Within transition-state theory on optB88-vdW//r2SCAN+rVV10, the reaction [C2H5S]* + Mo(CO)6 → [C2H5S]Mo(CO)5* + CO at a full inhibitor layer of diethyl sulfide (bound by Et2S → C2H5S* + C2H5*; 2.2 per nm²), less one molecule per cell, on bare TiN(100) (1.78 nm² cell, gas at 10 Pa) (remark: not checked against measurements; an unconfirmed saddle; with estimated vibrations) is found to have a Arrhenius activation energy of the reaction from the adsorbed state (250 °C) of 1.08 eV, a log10 of the rate constant of the reaction from the adsorbed state in s⁻¹ (250 °C) of 2.7, a log10 of the reverse rate constant in s⁻¹ (250 °C) of 6.8 and a log10 of the reaction probability per collision (250 °C) of -6.0.

Within transition-state theory on HSE06-D3(BJ)//r2SCAN+rVV10, the reaction O-H* + ZnEt2 → O-ZnEt* + C2H6 (ZnEt2 = diethylzinc) at a full inhibitor layer of aniline (bound by aniline + OH* → C6H6N* + H2O; 4.2 per nm²) on a-HfO2 with a surface OH coverage of 6.7 per nm² (cell footprint 1.19 nm², gas pressure set to 10 Pa) (remark: not checked against measurements; one patch of a glass that a learned potential made; with estimated vibrations) is found to have a Arrhenius activation energy of the reaction from the adsorbed state (250 °C) of 1.35 eV, a log10 of the rate constant of the reaction from the adsorbed state in s⁻¹ (250 °C) of -1.9, a log10 of the reverse rate constant in s⁻¹ (250 °C) of -5.7 and a log10 of the reaction probability per collision (250 °C) of -14.0.